ZrO$_2$ in the tetragonal P42/nmc phase with 3.12% gallium and 3.12% vanadium substitution on the cation sublattice, σ = 0, single SQS configuration, Zr$_{30}$GaVO$_{64}$ by r2SCAN+rVV10 (remark: this method missed its lab check) → tr(ε^S)/3 (static, relative) 42.5, minimum principal static dielectric constant (clamped, constant strain) 19.7, second-largest principal static permittivity at constant strain 53.0, largest principal low-frequency dielectric constant, clamped (fixed strain) 54.7
Sc,H-codoped t-HfO$_2$ (P42/nmc) with 6.25% Sc on the cation sublattice and 3.12% H on the anion sublattice, σ = 0, single SQS configuration, Hf$_{30}$Sc$_2$O$_{62}$H$_2$ by DFT (LDA) (remark: the same calculation in r2SCAN+rVV10 missed its lab check; the cell is held, and may deform if free) → tr(ε^S)/3 (static, relative) 51.9, minimum principal static dielectric constant (clamped, constant strain) 18.8, second-largest principal static permittivity at constant strain 66.9, largest principal low-frequency dielectric constant, clamped (fixed strain) 70.0
ZrO$_2$:Sc (12.5 cat%) in the monoclinic P21/c phase with compensating V_O on 3.12% of sites, epitaxially strained to the (001) plane of the polar phase at 0% biaxial strain, in its own lowest-energy orientation, single Zr$_{28}$Sc$_4$O$_{62}$ SQS by DFT-r2SCAN (remark: not checked against measurements) → tr(ε^S)/3 (static, relative) 19.3, out-of-plane static permittivity at fixed strain, long axis along the film normal and twofold axis in plane 16.9, mean optical dielectric constant 4.76, minimum principal static dielectric constant (clamped, constant strain) 16.4, second-largest principal static permittivity at constant strain 20.5, largest principal low-frequency dielectric constant, clamped (fixed strain) 20.8
perovskite cell of 8 BaTiO$_3$ units with co-substitution of 2 Ba by Na and 2 Ti by Ta, a single quasirandom cell relaxed at zero stress, Cm, a ≤ b ≤ c in the pseudocubic frame, one domain at 0 K, clamped strain by DFT (LDA) (remark: the same calculation in r2SCAN+rVV10 missed its lab check; the cell is polar, so this may be a frozen ferroelectric's response) → ⟨ε$_s$⟩ 85.4, static relative permittivity along the a axis 106, static permittivity ε$_b$ 106, c-axis static dielectric constant 45.0